## tetragonal Ca$_2$YCP (space group P4/mmm)
PET-OMAD-S (machine-learned potential) results
Voigt–Reuss–Hill shear modulus: 56.46 GPa
Young's modulus E in the Hill approximation: 130.1 GPa
ν$_{VRH}$: 0.152
v$_L$ (polycrystal): 6.505 km/s
transverse sound velocity v$_t$ of the polycrystalline aggregate: 4.167 km/s
Debye temperature (elastic): 488.9 K

## BP (space group P63/mmc)
LDA results
remark: doubtful
Voigt–Reuss–Hill shear modulus: 51.47 GPa
Young's modulus E in the Hill approximation: 125.7 GPa
elastic tensor component C$_{11}$: 428.0 GPa
elastic tensor component C$_{12}$: 115.8 GPa
elastic tensor component C$_{13}$: 0.70 GPa
elastic tensor component C$_{33}$: 28.65 GPa
expt.: BP (F-43m): shear modulus = 136 GPa, Young's modulus = 324 GPa

## trigonal In$_5$GaP$_5$Sb (space group P3m1), cell parameters taken from In$_5$GaAs$_5$Sb
r²SCAN results
Voigt–Reuss–Hill shear modulus: 29.64 GPa
Young's modulus E in the Hill approximation: 71.84 GPa
elastic tensor component C$_{11}$: 82.04 GPa
elastic tensor component C$_{12}$: 24.65 GPa
elastic tensor component C$_{13}$: 14.95 GPa
elastic tensor component C$_{33}$: 101.2 GPa

## rhombohedral CuAl (space group R$\bar{3}$m)
SevenNet-0 (machine-learned potential) results
Voigt–Reuss–Hill shear modulus: 31.36 GPa
Young's modulus E in the Hill approximation: 85.87 GPa
elastic tensor component C$_{11}$: 124.3 GPa
elastic tensor component C$_{12}$: 81.55 GPa
elastic tensor component C$_{13}$: 95.82 GPa
elastic tensor component C$_{33}$: 247.0 GPa
expt.: CuAl (body-centred orthorhombic): Young's modulus = 138 GPa